formula  symmetry  system  method  remark  result  lab value
Y3CuSnSe7  P63  -  derived from AMSET without the carriers' screening of phonons (r²SCAN's bands fitted to HSE06's, with spin-orbit coupling), and from the phonons' Boltzmann equation (r²SCAN+rVV10)  -  peak figure of merit with electrons at 900 K for the lattice scaled from 300 K 0.96  -
YPdGa  Pnma, #62  -  r²SCAN+rVV10  -  density 7.58 g/cm³; energy above competing phases -46 meV/atom; cohesive energy 4.89 eV/atom; states at Fermi level 0.55 per eV per atom  -
antiperovskite Sc3PbB  -  (1 1 0) surface  r²SCAN  -  work function 2.48 eV  -
Sn5Se6  R-3m, #166  -  HSE06 with spin-orbit coupling  -  band gap by HSE06 with spin-orbit coupling 0.00 eV; inversion energy by HSE06 (negative if inverted) -0.19 eV; topological band gap by HSE06 0.00 eV  -
SmZrSn  P4/nmm  -  r²SCAN  -  volume 27.3 Å³ per atom  -
CuFeO3  C2/m  -  Meep, on r²SCAN+U with the gap of HSE06  -  wire grid's extinction ratio at 365 nm 16.2 dB; wire grid's transmittance at 365 nm 62 %  -
cubic pyrochlore yttrium pyrogermanate  -  -  r²SCAN+U  without LO-TO splitting  highest zone-center phonon frequency 753 cm⁻¹  -
GdTb(PO4)2  I-4m2  -  r²SCAN  -  free path beyond which half of the heat is carried at 300 K by the Boltzmann equation in r2SCAN 71.9 nm; share of the heat-carrying phonons' scattering that is by four-phonon collisions at 300 K by the Boltzmann equation in r2SCAN 4.9 %  -
Nb4SiTe4  Pbam, #55  -  r²SCAN+rVV10  -  net magnetic moment 0.00 μB per atom  -
Hf2Zn3  I4/mmm, #139  -  r²SCAN  -  shear modulus 49 GPa; Young's modulus 128 GPa  -
rock-salt scandium mononitride  Fm-3m, #225  (1 0 0) surface  r²SCAN+rVV10  -  surface energy 1.59 J/m²  -
anhydrite II (calcium sulphate)  -  -  r²SCAN+rVV10  -  formation energy -2.45 eV per atom  formation enthalpy -2.4773 eV/atom (insoluble form, 298 K)